Mo in place of one Al atom 4.2 Å below the Al/Ni-terminated NiAl(110) surface
functional: rev-vdW-DF2
remark: this method missed its lab check on pure metals
substitution energy (Mo taken from solid Mo, Al returned to solid Al): 2.31 eV